Calculated properties

Cl adsorbed on clean Ru(10-10), coverage 1.1 nm⁻², cell area 0.92 nm² by r²SCAN+rVV10 (remark: from a provisional projection; its electronic state is in doubt; r2SCAN+rVV10's magnetism here may be an artefact) → arithmetic mean of the Cl-Ru ICOHP over added Cl atoms bonded to 2 Ru -2.44 eV, ICOBI bond index of the Cl–Ru bonds, averaged over added Cl with Ru coordination number 2 0.36
GaN, B_Ga-Be_Ga, defect charge 0, Cs point symmetry by RPBE at r²SCAN's lattice → ⟨d(B–N)⟩ over 3 N neighbors of the defect B 1.625 angstrom, ⟨d(Be–N)⟩ over 3 N neighbors of the defect Be 1.700 angstrom
o-HfO2 (Pca21, No. 29), Si_Hf-H_i, charge 0, spin 1/2, about C1 symmetry, nucleus: O with 1 Si at 1.66 Å and 2 Hf at 2.10 to 2.26 Å, 1.66 Å from the atom with the most spin by DD-PBE0 on HSE06 geometries (remark: this charge is never the stable one; the electron may be partly the host's own; the sign means little, as η is near 1) → ¹⁷O quadrupole coupling constant -3.45 MHz
zinc at a Σ13 (510)[001] symmetrical tilt grain boundary in body-centered cubic molybdenum, substitutional solute on the Mo site, 3.95 atoms nm⁻² by r²SCAN + Landauer transport (remark: this method missed its lab check on pure metals' clean boundaries; the solute changed the boundary's structure; may not be converged) → segregation-induced change in GB specific resistance 0.286 fΩ m², Sharvin-corrected specific resistance 0.874 fΩ m², ⟨R⟩, average electron reflection probability 51.9 %, Landauer conductance divided by cross-sectional area 0.5941 ×10¹⁵ S/m²
amorphous Ga2O3, O atom (bonded to 3 Ga; 2.46 Å from the defect) at interstitial H (charge -1; as H on metal; nearest metals Ga at 1.6 Å, Ga at 1.9 Å, Ga at 2.9 Å, Ga at 3.0 Å and Ga at 3.4 Å) by r²SCAN (remark: not checked against measurements; a learned potential made the glass; usually not the lowest form at this charge; includes a lasting rearrangement of the glass; without the cell's charged background, about 0.2 eV higher per unit of positive charge; with the core hole its sign may differ) → initial-state ΔBE(O 1s) vs. the O mean in the defect-free film -0.04 eV, O 1s binding energy shift without final-state effects, relative to the same atom in the absence of the defect -0.12 eV
zinc blende GaN with Li on 4.17% of the cation sites and Si on 8.33% of the cation sites, stress-free, one quasi-random Ga42Si4Li2N48 cell by r²SCAN (remark: not checked against measurements) → energy relative to the wurtzite phase 41.6 meV per formula unit
(001) surface of SnF4, reaction Sn(CH3CN)* + CH3CN(g) → Sn(CH3CN)2* at a top Sn atom (originally bonded to 6 F), cell area 1.65 nm² by ωB97M-V//r²SCAN+rVV10 (remark: not checked against measurements; a state may be metastable) → reaction energy of the ligand's uptake -0.66 eV
N-substituted t-phase ZrO2 (space group P42/nmc), 3.12% of anion sites N, 1.56% of O sites vacant for charge compensation, pseudomorphic to the polar phase's (001) plane biaxially strained by 0%, adopting its own minimum-energy orientation, Zr32O61N2 cell by HSE06 on r²SCAN+rVV10 geometries (remark: not checked against measurements) → highest occupied energy level vs. that of the ferroelectric Pca2_1 film, aligned on the anions 0.22 eV, conduction-band-minimum shift from the polar Pca21 film's value, anion-aligned 0.49 eV